Computed values

tetragonal SrAgBi (space group I4_1md, tetragonal), at 4 GPa by DFT-PBEsol (remark: without LO-TO splitting) => ω_max(Γ) 179 cm⁻¹
tetragonal Ba2CoAuN (space group P4/mmm, tetragonal), at 4.5 GPa by DFT-PBEsol => mean atomic volume 21.2 Å^3/atom
Bi3SbS4Br4 (space group P1), +2.4% biaxial strain in the (100) plane, other dimensions held by r²SCAN+D3(BJ) => strain energy per atom 5.842 meV/atom, direction-averaged in-plane stress σ_ip (positive for tension) 1.271 GPa
trigonal PbH2CdO2Cl2 (space group P3m1, trigonal) by MACE-MPA-0 (machine-learned potential) (remark: without LO-TO splitting) => ω_max(Γ) 3618 cm⁻¹
Zn8SeTe7 (space group P3m1) by DFT-r2SCAN (remark: without LO-TO splitting) => ω_max(Γ) 223 cm⁻¹
trigonal TaSn3S4Se4 (space group P3m1, trigonal) by rVV10 => electronic density of states near the Fermi level (within about 0.4 eV) 0.275 states/eV per atom
hexagonal TiAs (space group P-6m2, hexagonal), -2% biaxial strain in the (0001) plane by DFT (LDA) => electronic density of states near the Fermi level (within about 0.2 eV) 1.096 states/eV per atom, Fermi-surface average of v_F 2.332 10⁵ m/s, spin polarization near the Fermi level -15.06 %, maximum atom-resolved spin moment 0.557 μ_B, strain energy per atom 7.019 meV/atom, direction-averaged in-plane stress σ_ip (positive for tension) -3.137 GPa
rhombohedral HgGa4P4S (space group R3m, rhombohedral) by DFT-r2SCAN => theoretical density 4.989 g/cm3, nearest-neighbor distance averaged over all atoms 2.356 Å, unit-cell edge length a 3.884 Å, c 48.57 Å, mean S-site bond distance (CN = 4) 2.517 Å
monoclinic Sr2Zn3CdO6 (space group C2, monoclinic) by SevenNet-l3i5 (machine-learned potential) => formation enthalpy -1.74 eV atom⁻¹
Ba3Al3Ge2SbO14 (space group P321), on the lattice of Ba3Ga3Ge2SbO14 by DFT-PBEsol (remark: without LO-TO splitting) => ω_max(Γ) 825 cm⁻¹
monoclinic LaHfN2I (space group P2_1/m, monoclinic), at 2 GPa by DFT-HSE06 => lowest Γ-point phonon frequency excluding acoustic modes (imaginary reported as negative) 50.11 cm⁻¹
tetragonal HfSc3Ta4Ga4 (space group I4mm, tetragonal), -4.5% uniaxial strain along [100] by SevenNet-0 (machine-learned potential) (remark: without LO-TO splitting) => ω_max(Γ) 243 cm⁻¹
CaMg2Ga2 (space group I4/mmm) by DFT-HSE06 => calculated band-gap energy 0.00 eV
Au2HgSnTe4 (space group I-42m) by DFT-HSE06 => mean atomic volume 33.2 Å^3/atom
CuAlSTe (space group Cc) by DFT-r2SCAN => average nearest-neighbor distance around Te (CN = 4) 2.601 Å
ZnZr3Ti2 (space group P4/mmm) by r²SCAN+SOC => mean atomic volume 19.8 Å^3/atom
trigonal NaSnGaF6 (space group P3, trigonal) by ωB97X => calculated band-gap energy 10.25 eV
monoclinic V4NiPd (space group P2/m, monoclinic) by DFT (LDA) => electronic density of states near the Fermi level (within about 0.4 eV) 1.072 states/eV per atom
LaIn2Al (space group P4/mmm) by HSE12s => mean atomic volume 25.4 Å^3/atom
cubic MgY3N (space group Pm-3m, cubic) by DFT-r2SCAN (remark: without LO-TO splitting) => ω_max(Γ) 328 cm⁻¹
tetragonal WAl2Cu (space group P4/mmm, tetragonal) by DFT-PBEsol => electronic density of states near the Fermi level (within about 0.2 eV) 0.485 states/eV per atom, Voigt–Reuss–Hill shear modulus 57.87 GPa, modulus of elasticity (Hill average) 155.3 GPa, c11 303.6 GPa, c12 94.26 GPa, c13 123.8 GPa
orthorhombic ordered In0.2Al0.8Sb (space group Imm2, orthorhombic) by PBEsol0 => calculated band-gap energy 2.18 eV
orthorhombic Sr3AsSb (space group Pmmn, orthorhombic) by DFT (LDA) => formation enthalpy -1.12 eV atom⁻¹
15R-ZnS, +1.5% biaxial strain in the (0001) plane by DFT-HSE06 (remark: doubtful: a label or description may not fit the structure that was computed) => calculated band-gap energy 3.33 eV [measured: unstrained ZnS (zinc blende, F-43m): band gap = 3.68 eV (direct, bulk)]
orthorhombic SnSO (space group P2_12_12, orthorhombic) by r²SCAN+rVV10 => lowest Γ-point phonon frequency excluding acoustic modes (imaginary reported as negative) 51.02 cm⁻¹
tetragonal RuCoGa2 (space group P4/mmm, tetragonal) by DFT-r2SCAN => theoretical density 9.865 g/cm3, nearest-neighbor distance averaged over all atoms 2.539 Å, unit-cell edge length a 4.116 Å, c 2.975 Å, mean Co-site bond distance (CN = 14) 2.708 Å
Rh3AsP (space group I212121), +0.8% biaxial strain in the (100) plane by PET-OMat-S (machine-learned potential) (remark: without LO-TO splitting) => ω_max(Γ) 373 cm⁻¹
rhombohedral SrAlB2O6 (space group R-3, rhombohedral) by DFT-PBEsol => formation enthalpy -2.60 eV atom⁻¹
cubic CoPtGe (space group F-43m, cubic), on the lattice of RhPtGe by DFT-PBEsol (remark: doubtful) => total magnetic moment per atom 0.00 μB/atom
Al2PAsO8 (space group Cmmm), +3.6% shear strain between [001] and [100] by DFT-PBEsol (remark: without LO-TO splitting) => ω_max(Γ) 867 cm⁻¹
tetragonal CaCuTeF (space group P4/nmm, tetragonal), +1.5% biaxial strain in the (001) plane by PBEsol+SOC => mean atomic volume 18.4 Å^3/atom
hexagonal AgCuSn (space group P-6m2, hexagonal) by DFT-HSE06 => calculated band-gap energy 0.00 eV